First-principles data

La2Pt2Ga3Ge3 [C2] | MS0 (remark: doubtful: it includes the strain energy of another functional's geometry) | alloy formation enthalpy from the I4mm parent compounds LaPtGa3 and LaPtGe3: -30.81 meV atom⁻¹